Simulation summary

Compound; Symmetry; experimental value; Theory; Rigidity modulus [GPa]; E [GPa]; ν; ρ_calc [g/cm³]; Bulk modulus of elasticity [GPa]; Elastic anisotropy index Aᵁ
ZnMnFe4O8; F-43m; Mn0.5Zn0.5Fe2O4 (alloy, spinel, Fd-3m): density = 5240.5 kg/m³ (powder, nanostructure, X-ray density, nanocrystalline, nominal composition, secondary Fe2O3 phase present, X-ray diffraction); r2SCAN+U; 69.5; 185; 0.33; 5.12; 178; 0.46
SrAgZn₂Ge; Imm2; -; r2SCAN; 31.4; 80.9; 0.29; 6.40; 63.5; 0.51
CaAu₆Zn; P4/mmm; -; r2SCAN; 17.1; 48.7; 0.42; 13.3; 106; 14
Sc₂GeN; R-3m; -; r2SCAN; 81.6; 202; 0.24; 4.78; 130; 0.33
Fe₂BP₃O₁₂; P6₃/m; density = 3.263 g/cm³ (hexagonal, single crystal, calculated from X-ray cell); r2SCAN+U; 47.3; 117; 0.24; 3.25; 72.8; 0.99
PrNiC2; Amm2; -; r2SCAN; 91.5; 228; 0.25; 6.87; 145; 0.27
BaSrV₄N₈; P-31m; -; r2SCAN; 47.2; 122; 0.29; 4.35; 92.3; 0.31
beta-NaGaO₂; -; density = 3.91 g/cm³ (β-NaFeO2 type); r2SCAN; 34.5; 90.9; 0.32; 3.95; 78.8; 1.0
CuAgAl₂; Cmcm; -; r2SCAN; 22.8; 63.9; 0.40; 6.29; 101; 1.3
SrCaMgSi₂O₇; P2₁; -; r2SCAN; 44.7; 116; 0.29; 3.34; 92.7; 0.26
K₂CdSb(SH)S₃; P-1; -; r2SCAN+rVV10; 11.1; 28.8; 0.29; 3.20; 22.7; 0.58
Zr₂CuGeSi₃; Cmcm; -; r2SCAN; 94.6; 229; 0.21; 5.86; 131; 0.30
LiCa2IO6; P21/c; -; r2SCAN; 50.8; 129; 0.27; 4.39; 91.4; 0.56
MoFeB; Pnma; -; r2SCAN; 166; 412; 0.24; 8.57; 263; 0.35
HfNiIr; P6₃/mmc; -; r2SCAN; 80.5; 217; 0.35; 16.2; 234; 0.65
CuMg7O8; P4/mmm; -; r2SCAN; 123; 297; 0.21; 4.04; 171; 0.19
Ti₂AgAl₃; R-3m; -; r2SCAN; 81.8; 200; 0.22; 4.85; 120; 0.04
TiPtCu₂; P2₁/m; -; r2SCAN; 62.2; 167; 0.34; 11.3; 174; 0.40
IrGaSn₃; C2/m; -; r2SCAN; 39.2; 102; 0.30; 9.21; 86.9; 0.49
TiNi₅Si; P4/mmm; -; r2SCAN; 88.0; 230; 0.31; 7.48; 201; 0.28
Nb₄B₃C₂; Cmcm; -; r2SCAN; 208; 505; 0.21; 7.42; 295; 0.11
YPt₇Si₂; I4/mmm; -; r2SCAN; 71.0; 191; 0.35; 15.5; 208; 0.73
Y₈PtCu₂; C2/m; -; r2SCAN; 20.6; 55.0; 0.33; 5.96; 54.7; 2.7
CaCu₉Sn₄; I4/mcm; -; r2SCAN; 48.8; 127; 0.30; 7.95; 105; 0.42